We ran GLLB-SC on a two-dimensional (2D) nanosheet of InGaSe$_2$ (Cm) (layer number N = 1) and found that its electron band mass is 0.19 mₑ.
When BiPTa$_2$O$_4$Se$_4$ (Cm) is calculated with PBEsol, the electron band mass is 0.54 mₑ.
We ran WC on BaPbSSe (R3m) and found that its electron band mass is 0.24 mₑ.
When Sc$_2$TaNbO$_8$ (C222) is calculated with PBEsol (remark: doubtful), the electron band mass is 0.48 mₑ.
We ran vdW-DF2 on Sc$_2$InGaSi$_4$O$_{14}$ (C2) and found that its electron band mass is 0.61 mₑ.
We ran PBEsol on MnZnF$_2$Cl$_2$ (Cmmm) and found that its electron band mass is 0.62 mₑ.
We ran rev-vdW-DF2 on a two-dimensional (2D) nanosheet of Ge$_2$SSe (Pmc2$_1$) (layer number N = 1) and found that its electron band mass is 0.28 mₑ.
We ran rev-vdW-DF2 on SnBiSbTe$_4$ (R3m) (remark: doubtful: the gap is so narrow that the bands may be inverted) and found that its electron band mass is 0.10 mₑ.
When Sn$_4$Se$_5$S$_3$ (Cm) is calculated with r2SCAN+D3(BJ)-ATM (remark: doubtful), the electron band mass is 0.45 mₑ.
When PbSiN2 (P3m1) is calculated with SCAN, the electron band mass is 0.55 mₑ.
When WMoO$_6$ (P4cc) is calculated with PBEsol (remark: doubtful), the electron band mass is 0.24 mₑ.
We ran PBEsol on MgZnScAl3O8 (R3m) and found that its electron band mass is 0.38 mₑ.
When H$_4$MgCdO$_4$ (C2/m) is calculated with PBE+D3(BJ), the electron band mass is 0.37 mₑ.
When InGaAl2S6 (R3) is calculated with PBE, the electron band mass is 0.14 mₑ.
When Hf4ZrSe10 (C2/m) is calculated with r2SCAN+D3(BJ) (remark: doubtful), the electron band mass is 0.52 mₑ.
When scandium niobate (ScNbO$_4$) (I$\bar{4}$m2) is calculated with PBEsol (remark: doubtful), the electron band mass is 0.46 mₑ.
We ran PBEsol on LiSr3AsO6 (R-3c) and found that its electron band mass is 0.45 mₑ.
When ZnAlGaSe$_4$ (I$\bar{4}$) is calculated with r2SCAN, the electron band mass is 0.20 mₑ.
When Cd$_2$Al$_3$GaSe$_8$ (C2) is calculated with PBEsol, the electron band mass is 0.17 mₑ.
When scandium aluminate (ScAlO$_3$) (R3c) is calculated with PBE (remark: doubtful), the electron band mass is 2.84 mₑ.
We ran GLLB-SC on In2AlGaN4 (Pm) and found that its electron band mass is 0.17 mₑ.
We ran vdW-DF2 on SnGeBi4Te8 (Cm) (remark: doubtful: the gap is so narrow that the bands may be inverted) and found that its electron band mass is 0.22 mₑ.
When NaSrPbLaTi$_4$O$_{12}$ (P$\bar{4}$2m) is calculated with PBE, the electron band mass is 0.70 mₑ.
We ran r2SCAN on Na2Mg2SbP (Cm) and found that its electron band mass is 0.17 mₑ.
We ran vdW-DF-C09 on ZrSnGe$_2$O$_8$ (C222) and found that its electron band mass is 0.36 mₑ.
We ran PBEsol+D3 on MgCdZnTe$_3$ (P3m1) and found that its electron band mass is 0.08 mₑ.
We ran LDA on Al4As3Sb (Pmm2) and found that its electron band mass is 0.19 mₑ.
We ran PBEsol on KBi$_4$O$_6$I (P6/mmm) and found that its electron band mass is 0.33 mₑ.
When Zn$_2$Cd$_2$Se$_2$STe (Pmm2) is calculated with r2SCAN, the electron band mass is 0.12 mₑ.
When PbAl$_2$SnO$_6$ (R3) is calculated with r2SCAN, the electron band mass is 0.58 mₑ.
We ran AM05 on Ag$_3$TeS$_3$Cl (R3m) and found that its electron band mass is 0.24 mₑ.
When a two-dimensional (2D) nanosheet of lead tetrafluoride (PbF$_4$) (I4/mmm) (2L) is calculated with PBE+D3(BJ), the electron band mass is 0.90 mₑ.